Calculated properties

PET-MAD, by heating in classical dynamics gives tetragonal Ru2Ge3 (temperature: 1600) a temperature of its mean structure's first change of symmetry in dynamics under a universal potential of 350 K. HSE gives Hg2OBr2 (space group P-1) a formation energy of -0.46 eV per atom. r²SCAN+rVV10 gives sodium hexafluoroarsenate(V) (space group Fm-3m) a volume of 15.7 Å³ per atom. r²SCAN predicts that Mn2FeGe5 (space group P-4n2) has an energy of the cheapest swap of two unlike atoms of -0.06 eV. r²SCAN gives fcc gold a formation energy of 0.00 eV per atom. the study of doping limits (r²SCAN, against HSE06's band edges) predicts that AgZnInTe3 (space group Cm) has a n-type doping limit below the conduction-band bottom of 0.169 eV and a p-type doping limit above the valence-band top of -0.07 eV. r²SCAN predicts that the (11-20) surface of Mg3Rh2Cd3 (space group R3m) has a surface energy of 0.97 J/m². r²SCAN+rVV10 predicts that CsHg(NO3)Cl2 (space group P6_3/mmc) has a volume of 20.7 Å³ per atom. r²SCAN predicts that YSc5Pd6(106) surface (space group P4/mmm) has a work function of 3.50 eV. HSE predicts that defect chalcopyrite zinc gallium telluride (space group I-4) has a calculated band gap of 1.80 eV. In the lab, it shows a band gap of 1.35 eV (defect chalcopyrite, 298 K). r²SCAN+rVV10 predicts that LaScIr(100) surface (space group P4/nmm) has a work function of 2.83 eV. r²SCAN gives Zr3SnO8 (space group P-1) a volume of 11.8 Å³ per atom. r²SCAN+rVV10 predicts that CoAsS (space group Pca21) has a density of 6.47 g/cm³, an energy above competing phases of -79 meV/atom and a cohesive energy of 4.22 eV/atom. Experimentally, CoAsS (Pca21) has a density of 6.33 g/cm³ (cobaltite, natural mineral). r²SCAN+U predicts that Ba2Mn(AsO4)2(10-2) surface (space group P2_1/c) (remark: perhaps lowered by a distortion) has a surface energy of 0.71 J/m². r²SCAN gives ScNi2In2 (space group P-3m1) a formation energy of -0.41 eV per atom. r²SCAN predicts that the (210) surface of HfNi4As2 (space group P42/mnm) (no spin) has a work function of 4.35 eV.